Computed values

TiVN [P3m1]
functional: r2SCAN
frequency of the lowest Γ-point optical mode (negative values denote imaginary frequencies): 199.8 cm^-1

Al1 Au2 Ti1 [Fm-3m], (110)-oriented surface, d_slab = 9.0 Å
functional: r2SCAN
surface energy: 1.35 J m⁻²

Ba4 O10 Sn3 [I4/mmm], Ta incorporated on the Sn sublattice (Ta_Sn) (site 2 of 2), 1 out of 6
functional: PBEsol
energy of substitution: -3.79 eV

Al5 Ni2 Zr1 [C2/m], Hf incorporated on the Zr sublattice (Hf_Zr), 1 out of 4
functional: HSE12
remark: doubtful
near-Fermi-level density of states (DOS, window half-width ≈ 0.4 eV): 0.176 states/eV per atom

Ga2 Ni1 Pt1 Sr1 [Cmme]
functional: PBEsol
near-Fermi-level density of states (DOS, window half-width ≈ 0.4 eV): 0.531 states/eV per atom

Mg1 Na1 O2 Rb1, (001)-oriented slab, ~9 Å thick, indexed on the ordered crystal's axes
functional: rVV10
conduction band minimum below the vacuum level: 2.14 eV

ordered Hf0.5Ti0.5MoN2 [C2/m]
functional: PBEsol+DMFT
theoretical band gap: 0.00 eV

Ca4MgAg3 [P4/mmm], neutral Ag vacancy (site 3 of 3), 32-atom cell
functional: r²SCAN+SOC
near-Fermi-level density of states (DOS, window half-width ≈ 0.4 eV): 0.703 states/eV per atom

Hf1 Se8 Sn1 Zr2 [P-3m1], Nb incorporated on the Hf sublattice (Nb_Hf), 1 out of 4
functional: optB88-vdW
remark: doubtful
total spin magnetic moment of the cell: 1 μ_B

Hg1 Te3 Zn2 [Pm], Sb incorporated on the Zn sublattice (Sb_Zn) (site 4 of 4), 1 out of 8
functional: r2SCAN
a-axis length: 7.831 Å
b: 4.484 Å
unit-cell edge length c: 10.96 Å
average bond length at the dopant site (4 nearest neighbors): 3.001 Å
per-atom volume change ΔV/V0: 4.292 %

Mo4 Nb1 W1 [Cmm2]
functional: PET-MAD-S 1.6 (machine-learned potential)
cell volume per atom: 16.2 Å³/atom

Ag3 Se4 Te1 [Pmn21], (010)-oriented surface, d_slab = 14.5 Å
functional: HSE06
theoretical band gap: 0.00 eV

Au1 Ni2 Sn4 [R-3m], (10-11)-oriented surface, d_slab = 7.2 Å
functional: SG4
work function Φ: 4.20 eV

Br3 In1 K1 [P-3], Sr incorporated on the K sublattice (Sr_K) (9-fold site), 1 out of 8
functional: HSE06
theoretical largest gap near EF: 2.033 eV
theoretical occupied-unoccupied gap: 0.626 eV
total spin magnetic moment of the cell: 1 μ_B
maximum local spin moment: 0.219 μ_B

Na1 P1 [P212121], (001)-oriented surface, d_slab = 15.1 Å
functional: PBEsol
surface energy: 0.33 J m⁻²

Br1 I1 Pb1 [Pnma], (110)-oriented surface, d_slab = 10.0 Å
functional: r²SCAN+rVV10
theoretical direct band gap: 3.019 eV